Calculated properties

In2GaAlSb4 (space group Fmm2), -1.5% biaxial strain in the (001) plane by MACE-MPA-0+D3(BJ) (machine-learned potential) → energy relative to the unstrained cell 2.463 meV/atom, mean in-plane stress, positive in tension -0.840 GPa
InSbTe₃, sheet, both in-plane lattice constants changed by -3% by PET-MAD-S 1.6 (machine-learned potential) → energy relative to the unstrained cell 14.97 meV/atom, mean in-plane stress, positive in tension -2.659 N/m
In3AlP3As (space group Aem2), -1% uniaxial strain along [010] by SevenNet-0 (machine-learned potential) → energy relative to the unstrained cell 0.585 meV/atom, uniaxial stress, positive in tension -0.736 GPa
rhombohedral Zn₄HgS₅ (space group R3m), ε_[11̄00] = +1%, uniaxial by Stillinger-Weber (force field) → energy relative to the unstrained cell 0.458 meV/atom, uniaxial stress, positive in tension 0.726 GPa
monoclinic WNbAsP₃ (space group Cm), +2.4% (001) biaxial strain by PET-OMAD-S (machine-learned potential) → energy relative to the unstrained cell 15.15 meV/atom, mean in-plane stress, positive in tension 6.299 GPa
anti-CdCl2-type Cs2O (space group R-3m), -3.6% biaxial strain in the (0001) plane, other dimensions held by GGA-PBE → energy relative to the unstrained cell 8.921 meV/atom, mean in-plane stress, positive in tension -1.145 GPa
trigonal Ge₁₁C (space group P3m1), +1.6% (0001) biaxial strain by PET-OMat-S (machine-learned potential) → energy relative to the unstrained cell 5.020 meV/atom, mean in-plane stress, positive in tension 2.221 GPa
2H-GaAs, +1.5% (0001) biaxial strain by PBE+D3(BJ) → energy relative to the unstrained cell 4.992 meV/atom, mean in-plane stress, positive in tension 2.229 GPa
orthorhombic ZrHf₃O₈ (space group Amm2), ε_[100] = +1.6%, uniaxial by optB88-vdW → energy relative to the unstrained cell 2.016 meV/atom, uniaxial stress, positive in tension 3.598 GPa
monoclinic Al₃In₂Y₃N₈ (space group Cm), -2.4% (001) biaxial strain by SevenNet-0 (machine-learned potential) → energy relative to the unstrained cell 8.049 meV/atom, mean in-plane stress, positive in tension -5.744 GPa
rutile (TiO₂), ε_[001] = +0.75%, uniaxial by revPBE (remark: doubtful: it includes the strain energy of another functional's geometry) → energy relative to the unstrained cell -1.761 meV/atom
trigonal In₄PSb₃ (space group P3m1), +1.6% biaxial (0001) strain at constant perpendicular cell length by PET-OMAD-S (machine-learned potential) → energy relative to the unstrained cell 5.193 meV/atom, mean in-plane stress, positive in tension 1.553 GPa
monoclinic Al₂Ga₃AsSb₄ (space group Cm), -2% (001) biaxial strain by GGA-PBEsol → energy relative to the unstrained cell 7.309 meV/atom, mean in-plane stress, positive in tension -2.112 GPa
orthorhombic Sn₂Ag₃Co₃ (space group Pmm2), +2% biaxial (100) strain at constant perpendicular cell length by PET-OMat-S (machine-learned potential) → energy relative to the unstrained cell 6.015 meV/atom, mean in-plane stress, positive in tension 2.824 GPa
rhombohedral TaVCSi (space group R3m), ε_[0001] = -2%, uniaxial by PET-MAD-S 1.6 (machine-learned potential) → energy relative to the unstrained cell 4.691 meV/atom, uniaxial stress, positive in tension -5.850 GPa
α2-AlTi₃, shear strain of +3.6% between the [0001] and [11̄00] directions by r²SCAN → energy relative to the unstrained cell 4.579 meV/atom, shear stress 2.465 GPa